BaPb4Se5 [No. 71], (010) surface plane, 12.4 Å film
functional: HSE06
surface formation energy: 0.2 J/m²

K2N2Cl [No. 12], (010) surface plane, 8.4 Å film
functional: PBEsol
surface formation energy: 0.2 J/m²

Ru2Co2CuAl5 [P4/mmm], (101) surface, 11.6 Å film
functional: PBEsol
surface formation energy: 2.8 J/m²

WMoCr [No. 129], (100) surface plane, 6.1 Å film
functional: r2SCAN
surface formation energy: 3.6 J/m²

CaBi2O4 [C2/m], (001) surface, 18.3 Å film
functional: WC
remark: doubtful: it includes the strain energy of another functional's geometry
surface formation energy: 0.3 J/m²

CaPt2 [No. 194], (10-10) surface plane, 9.3 Å film
functional: r²SCAN+SOC
remark: doubtful: it includes the strain energy of another functional's geometry
surface formation energy: 1.4 J/m²

IrPt2 [No. 164], (10-10) surface plane, 7.2 Å film
functional: r2SCAN
surface formation energy: 2.1 J/m²

MoCr4 [I4/m], (100) surface, 9.7 Å film
functional: r²SCAN+rVV10
remark: doubtful: it includes the strain energy of another functional's geometry
surface formation energy: 3.7 J/m²

TiVCoAl [No. 216], (110) surface plane, 4.2 Å film
functional: r2SCAN
surface formation energy: 2.2 J/m²

Sc2FeAl4Ge2 [No. 139], (100) surface plane, 6.0 Å film
functional: PET-OMat-S (machine-learned potential)
surface formation energy: 1.4 J/m²

Ag2ZnSiO4 [No. 82], (100) surface plane, 9.9 Å film
functional: LDA
remark: doubtful: it includes the strain energy of another functional's geometry
surface formation energy: 1.1 J/m²

SrRh2Bi2 [No. 11], (010) surface plane, 9.5 Å film
functional: MS0
remark: doubtful: it includes the strain energy of another functional's geometry
surface formation energy: 0.7 J/m²

CaPtZn2 [No. 160], (11-20) surface plane, 4.4 Å film
functional: PBEsol
surface formation energy: 1.0 J/m²

MgHf3N [No. 63], (110) surface plane, 6.3 Å film
functional: BEEF-vdW
remark: doubtful: it includes the strain energy of another functional's geometry
surface formation energy: 2.1 J/m²

SnGeBi2Se5 [Cm], (010) surface, 11.6 Å film
functional: PET-OMAD-S (machine-learned potential)
surface formation energy: 0.2 J/m²

ordered Ba0.8Sr0.2Zn [No. 123], (110) surface plane, 11.2 Å film
functional: r2SCAN
surface formation energy: 0.5 J/m²

Sr2ScBiO6 [No. 14], (010) surface plane, 11.6 Å film
functional: HSE06
surface formation energy: 1.2 J/m²

HfZrCu3 [No. 63], (010) surface plane, 12.6 Å film
functional: r²SCAN+SOC
surface formation energy: 1.9 J/m²

CoCu3Al6 [No. 156], (11-20) surface plane, 4.1 Å film
functional: r²SCAN+rVV10
surface formation energy: 1.7 J/m²

Zr2IrP [No. 11], (001) surface plane, 14.1 Å film
functional: BEEF-vdW
remark: doubtful: it includes the strain energy of another functional's geometry
surface formation energy: 1.9 J/m²

LiYCu2P2 [No. 164], (10-10) surface plane, 6.8 Å film
functional: HISS
remark: doubtful: it includes the strain energy of another functional's geometry
surface formation energy: 1.5 J/m²

Sr3MgIn2 [No. 123], (110) surface plane, 5.7 Å film
functional: vdW-DF-cx
remark: doubtful: it includes the strain energy of another functional's geometry
surface formation energy: 0.8 J/m²

ZnBi2O4 [No. 12], (010) surface plane, 3.4 Å film
functional: SevenNet-l3i5 (machine-learned potential)
surface formation energy: 0.3 J/m²

CrAs2 (chromium diarsenide) [No. 36], (010) surface plane, 11.3 Å film
functional: PBEsol
surface formation energy: 1.1 J/m²